## NiPdSi₂ [P4/mmm, tetragonal]
PBEsol results
remark: doubtful: it relaxed to a cell whose proportions differ from the given one's by over 8%
bulk modulus B_0: 181 GPa

## ScY₄ [I4/m, tetragonal]
HSE06 results
remark: doubtful: it includes the strain energy of another functional's geometry
formation energy: 0.09 eV atom⁻¹

## Si₇C [Pmm2, orthorhombic], -1.6% [100] uniaxial strain
LAK results
mean atomic volume: 17.3 A^3/atom

## Lu₂SrBaSe₆ [Cm, monoclinic]
MACE-MPA-0+D3(BJ) (machine-learned potential) results
remark: without LO-TO splitting
top zone-centre optical mode: 226 cm^-1

## Al₂Ru₃Si [P4/mmm, tetragonal]
HSE06 results
average DOS within approximately ±0.2 eV of the Fermi level: 0.364 states/eV per atom
Hill-averaged shear modulus G_H: 133.8 GPa
aggregate Young's modulus Y (VRH): 339.9 GPa
stiffness matrix element C11: 465.6 GPa
stiffness matrix element C12: 140.2 GPa
stiffness matrix element C13: 144.1 GPa

## Mg₄RbP₂As [P4/mmm, tetragonal], +1.2% [100] uniaxial strain
PBEsol+D3(BJ) results
lowest zone-center optical phonon frequency (negative if imaginary): 49.34 cm^-1

## W₄InScCu₂O₁₆ [C2, monoclinic]
PBEsol results
calculated E_g: 0.84 eV

## Pd₈CuCo [Cmmm, orthorhombic], under 9 GPa pressure
SevenNet-0 (machine-learned potential) results
remark: without LO-TO splitting
top zone-centre optical mode: 242 cm^-1

## Al₂Cu₂Pd₂TiNb [P4̄m2, tetragonal]
WC results
average DOS within approximately ±0.2 eV of the Fermi level: 0.333 states/eV per atom

## GaCd₂NaSe₄ [I4̄, tetragonal]
DD-r²SCANH results
calculated minimum direct band gap: 2.404 eV

## MgRbAsBr₅Cl [P1, triclinic]
LDA results
conduction-band effective mass: 1.10 mₑ

## TaRu3Co2 [P-6m2]
r²SCAN results
lowest zone-center optical phonon frequency (negative if imaginary): 38.21 cm^-1

## CsRb2TlCl4 [P2/m]
HSE06 results
conduction-band effective mass: 0.68 mₑ

## Zn₂HgCdSe₄ [R3m, rhombohedral]
r²SCAN+D3(BJ)-ATM results
conduction-band effective mass: 0.07 mₑ

## AlPd₅ [C2/m, monoclinic]
HISS results
lowest zone-center optical phonon frequency (negative if imaginary): 66.94 cm^-1

## CoCr₂ [Fd3̄m, cubic], (111) plane strained biaxially by -0.5%
mBEEF results
energy difference ΔE with respect to the unstrained lattice: 0.771 meV/atom
mean in-plane stress (negative in compression): -2.157 GPa